amorphous InGaZnO4 (cooled at 270 K/ps), O atom (bonded to 2 Ga and 2 Zn; to 2 Ga and 1 Zn without the defect; 2.74 Å from the defect) at interstitial H (charge -1; as H on metal; nearest metals Ga at 1.6 Å, Zn at 3.0 Å, In at 3.0 Å, Zn at 3.1 Å and Ga at 3.2 Å) by r2SCAN meta-GGA (remark: such values missed their lab check; a learned potential made the glass; usually not the lowest form at this charge; includes a lasting rearrangement of the glass) → ¹⁷O NMR quadrupolar coupling parameter C_Q -3.08 MHz, η_Q 0.89